* Al₃Ag (No. 221): r²SCAN volume 16.5 Å³/atom
* half-Heusler AuLiSb: r²SCAN formation energy -0.34 eV/atom
* TiMoC2 (I41/amd), (100) surface: r²SCAN surface energy 1.43 J/m2
* neodymium gallium oxide (121) (No. 62): r²SCAN (remark: 4f levels left out) ionization potential 6.55 eV
* CoSn (P6/mmm): r²SCAN bulk modulus 111 GPa
* Ti₇La₄Pb₄O₂₄ (No. 147): r2SCANh calculated band gap 3.40 eV
* NaBrO3 (P213): r2SCAN+rVV10 calculated band gap 5.14 eV [measured: optical gap 4.85 eV (single crystal, fundamental absorption, indirect transitions, optical absorption)]
* BiSb (I4mm): r2SCAN+rVV10 spin polarisation of the current, negative for the minority spin 0.00 %, root-mean-square Fermi velocity 7.16 10⁵ m/s, lowest plasma frequency of any direction 0.48 eV, resistivity times mean free path 139.5 10⁻¹⁶ Ω m², resistivity times mean free path, along the best axis 97.6 10⁻¹⁶ Ω m², resistivity times mean free path, along the worst axis 990.4 10⁻¹⁶ Ω m²
* BiNaTe₂ (No. 227), temperature: 600, bands: hse06, carriers: holes, doping: 19: strained cells' levels (r2SCAN, without spin-orbit coupling) holes' deformation potential 0.8 eV
* indium monoarsenide (No. 55): r2SCAN+rVV10 formation energy -0.32 eV/atom [measured: InAs (ZnS type, F-43m): formation enthalpy -57.7 kJ/mol (298 K)]
* dicalcium iron hexahydride (No. 225): r²SCAN formation energy -0.61 eV/atom
* Mg3GeN (Pm-3m): r²SCAN volume 15.2 Å³/atom
* ZnRu2Te5 (Imm2): r2SCAN+rVV10 shear modulus 47 GPa, Young's modulus 120 GPa
* GaZnIr (No. 43): r²SCAN formation energy -0.39 eV/atom
* PdZnO₃ (No. 12): G₀W₀@r2SCAN complexity factor of the electrons by G0W0 2.3, electron mass by G0W0, in the lightest direction 0.90 mₑ, electron mass by G0W0, in the heaviest direction 3.41 mₑ, assured complexity factor of the electrons by G0W0 2.2, assured density-of-states mass of the electrons by G0W0 2.50 mₑ
* BaMgHgSb2 (Pnma), temperature: 600, bands: hse06, carriers: holes, doping: 19: perturbation theory (r2SCAN) electronic permittivity, as AMSET was given it 14.4
* PbHg3Au8O16 (P-4): r2SCAN+rVV10 formation energy -0.41 eV/atom
* Tm₅H₄F₁₁ (No. 164), U: 5, valence: 3: r2SCAN+U, with Tm³⁺ and U = 5 eV position of the highest filled 4f level by r2SCAN+U -3.8 eV, position of the lowest empty 4f level by r2SCAN+U 2.5 eV
* Zn₂AgTlAs₂S₆ (010) (No. 23): r²SCAN surface energy 0.44 J/m2
* face-centered cubic cobalt metal: r²SCAN density 9.03 g/cm³, energy above competing phases 6 meV/atom, cohesive energy 4.73 eV/atom, states at Fermi level 0.62 per eV per atom [measured: density 8.7 g/cm³ (β, 293 K), cohesive energy 98.7 kcal/mol, or 4.28 eV per atom (heat of sublimation at melting point)]
* Rh₃Bi₃O₁₁ (No. 201), gap: HSE06, wavelength: 248, period: 100, width: 30, height: 150: r2SCAN, with independent particles film's refractive index n at 248 nm 2.86, film's extinction coefficient k at 248 nm 1.53
* Pd₆HfY (331) (No. 225): r²SCAN surface energy 1.89 J/m2
* V₃BN (No. 63): r²SCAN bulk modulus 286 GPa
* BiPtIrBa₆ (No. 149): r2SCAN+rVV10 bulk modulus 14 GPa